Computed values

At the r²SCAN level, osmium sesquisilicide (Os2Si3) [#116] shows a mass density of 11.01 g/cc and a cohesive energy of 6.46 eV/atom. In the lab, Os2Si3 (orthorhombic Ru2Ge3 type, Pbcn) shows a density of 11.15 g/cm³ (X-ray density).

At the r²SCAN level, Mg2CdBi2 [#115] shows a mass density of 6.05 g/cc, an energy above the lowest-energy combination of other phases of 60 meV atom⁻¹, a cohesive energy of 1.97 eV/atom and a DOS(EF) of 0.07 per eV per atom.

At the r²SCAN level, SrLa3SbSe4 [#2] shows a mass density of 5.04 g/cc, an energy above the lowest-energy combination of other phases of 88 meV atom⁻¹ and a cohesive energy of 5.01 eV/atom.

According to LAK, antifluorite dicalcium silicide has a mass density of 1.97 g/cc and an energy above the lowest-energy combination of other phases of -59 meV atom⁻¹. In experiments on Ca2Si (PbCl2 type, Pnma), the density is 2.17 g/cm³.

According to r²SCAN, lanthanum monofluoride (LaF) [#84] has a mass density of 5.89 g/cc, an energy above the lowest-energy combination of other phases of 301 meV atom⁻¹, a cohesive energy of 5.11 eV/atom and a DOS(EF) of 0.38 per eV per atom.

At the r²SCAN level, V2Mn2C3 [#166] shows a mass density of 6.17 g/cc, an energy above the lowest-energy combination of other phases of 44 meV atom⁻¹, a cohesive energy of 5.86 eV/atom and a DOS(EF) of 0.46 per eV per atom.

According to r²SCAN+rVV10, HoCCl6 [#2] has a mass density of 2.99 g/cc and an energy above the lowest-energy combination of other phases of 17 meV atom⁻¹.

According to r²SCAN, Ba5TbTe3 [P4/nmm] has a mass density of 4.62 g/cc, an energy above the lowest-energy combination of other phases of 129 meV atom⁻¹ and a DOS(EF) of 0.40 per eV per atom.